1. Ni3Sb2S2 (No. 199): r2SCAN Fermi-level DOS including spin-orbit effects 0.27 per eV per atom
2. InHfAg2 (No. 225): r2SCAN Fermi-level DOS including spin-orbit effects 0.34 per eV per atom
3. CaSnSe2F (P4/nmm): r2SCAN+rVV10 Fermi-level DOS including spin-orbit effects 0.12 per eV per atom
4. Al4Pt5Pd4 (No. 87): r2SCAN Fermi-level DOS including spin-orbit effects 0.34 per eV per atom
5. AmBS3 (No. 33): r2SCAN Fermi-level DOS including spin-orbit effects 0.41 per eV per atom
6. IrAu4Zn5 (P4/mmm): r2SCAN Fermi-level DOS including spin-orbit effects 0.24 per eV per atom
7. Al5PtSc6 (No. 65): r2SCAN Fermi-level DOS including spin-orbit effects 0.53 per eV per atom, SOC-corrected cohesive energy 4.52 eV per atom
8. AuCo3Zr6Hf2 (No. 21): r2SCAN Fermi-level DOS including spin-orbit effects 1.02 per eV per atom
9. Cu2ZrSb2O4Se2 (I4/mmm): r2SCAN Fermi-level DOS including spin-orbit effects 0.016 per eV per atom
10. Pt3B (P2221): r2SCAN Fermi-level DOS including spin-orbit effects 0.47 per eV per atom, SOC-corrected cohesive energy 5.61 eV per atom
11. Al2AuFe (No. 123): r2SCAN Fermi-level DOS including spin-orbit effects 0.39 per eV per atom
12. Nb3Ta2 (No. 12): r2SCAN Fermi-level DOS including spin-orbit effects 1.25 per eV per atom, SOC-corrected cohesive energy 6.83 eV per atom
13. ZnPt3Pd6 (No. 11): r2SCAN Fermi-level DOS including spin-orbit effects 1.26 per eV per atom
14. GaMn4Ta3 (No. 123): r2SCAN Fermi-level DOS including spin-orbit effects 0.35 per eV per atom
15. Sr5In4Bi5 (P4nc): r2SCAN+rVV10 Fermi-level DOS including spin-orbit effects 0.43 per eV per atom
16. Sc14HfAl (Amm2): r2SCAN Fermi-level DOS including spin-orbit effects 0.98 per eV per atom, SOC-corrected cohesive energy 4.10 eV per atom
17. Ir12Zr2Si7 (No. 147): r2SCAN Fermi-level DOS including spin-orbit effects 0.16 per eV per atom, SOC-corrected cohesive energy 6.55 eV per atom
18. Pt3RuCa2Ge4 (No. 115): r2SCAN Fermi-level DOS including spin-orbit effects 0.39 per eV per atom
19. SrLa2Pt (R-3m): r2SCAN Fermi-level DOS including spin-orbit effects 1.12 per eV per atom
20. HfMg (No. 164): r2SCAN Fermi-level DOS including spin-orbit effects 0.55 per eV per atom, SOC-corrected cohesive energy 3.83 eV per atom
21. PtLaGe3 (No. 107): r2SCAN Fermi-level DOS including spin-orbit effects 0.25 per eV per atom
22. Nb8Pt (I4/mmm): r2SCAN Fermi-level DOS including spin-orbit effects 0.78 per eV per atom, SOC-corrected cohesive energy 6.43 eV per atom
23. GaAuSr4 (No. 123): r2SCAN+rVV10 Fermi-level DOS including spin-orbit effects 0.62 per eV per atom
24. Y5Al2Sb (I4/mcm): r2SCAN Fermi-level DOS including spin-orbit effects 0.90 per eV per atom